Calculated properties

formula & symmetry & case & functional & bulk modulus B$_{0}$ [GPa] \\
\hline
magnesium tin nitride & P3m1, No. 156 & at the lattice parameters of MgGeN$_{2}$ & PET-OMat-S+D3(BJ) (machine-learned potential) & 231 \\